DFT-r2SCAN run on Ca2Si5N8 (Cc) finished: vibrational free energy (50 K) = 101 meV/atom, vibrational free energy (100 K) = 100 meV/atom, vibrational free energy (200 K) = 95 meV/atom, vibrational free energy (298 K) = 85 meV/atom, vibrational free energy (600 K) = 25 meV/atom, vibrational free energy (1000 K) = -105 meV/atom